Calculated properties

AlCr5Se8 (space group #216)
functional: DFT-r2SCAN
site-resolved magnetic moment (Al): 0.03 Bohr magnetons

BaIr2Ga2 (space group #139)
functional: DFT-r2SCAN
5p-projected electron count per Ba site in the occupied bands: 5.9
occupied Ba 5p band center relative to the Fermi level: -13.20 eV
5d-projected electron count per Ir site in the occupied bands: 8.2
occupied Ir 5d band center relative to the Fermi level: -2.44 eV
4s-projected electron count per Ga site in the occupied bands: 1.3
occupied Ga 4s band center relative to the Fermi level: -6.83 eV

Y2Ni6SiB (space group R-3m)
functional: DFT-r2SCAN
unscreened Drude plasma energy: 2.52 eV
lowest plasmon energy ħω_pl: 15.04 eV
LSPR quality factor −ε′/ε″ (λ = 633 nm): 0.48
solar absorptivity of the opaque material: 38 %
visible light transmittance of a 10 nm film: 33 %
spectral width of the indefinite-permittivity range: 0.00 eV

KBrF (space group #139)
functional: r²SCAN + spin-orbit coupling
valence-band spin splitting: 0.00 meV
coefficient α of the SOC-induced valence-band spin splitting: 0.00 eV Å
conduction-electron spin splitting: 0.00 meV
conduction-band spin-splitting coefficient α: 0.00 eV Å

MgIn5Ga2 (space group #139)
functional: DFT-r2SCAN
unscreened Drude plasma energy: 8.93 eV
lowest unscreened intraband plasma energy over electric-field directions: 8.62 eV
lowest plasmon energy ħω_pl: 11.62 eV
LSPR quality factor −ε′/ε″ (λ = 633 nm): 2.1
solar absorptivity of the opaque material: 10 %
visible light transmittance of a 10 nm film: 14 %

CsRaNbS4 (space group P21/m)
functional: r²SCAN+rVV10
energy above hull (E_hull): 0.0 meV per atom
E_coh: 4.75 eV/atom
density ρ: 4.25 g/cm^3
heat of formation with spin-orbit effects included: -1.676 eV/atom

Ba3Au2Ge2 (space group #71)
functional: DFT-r2SCAN
resistivity × MFP, worst axis: 45.6 ×10⁻¹⁶ Ω m²

Y13Mg2 (space group #2)
functional: DFT-r2SCAN
magnesium electric field gradient (V_zz): 0.35 ×10²¹ V/m²
EFG asymmetry parameter η at the Mg site: 0.98
absolute value of eQV_zz/h at the magnesium nucleus: 1.68 MHz
highest nuclear quadrupole resonance frequency of magnesium: 0.445 MHz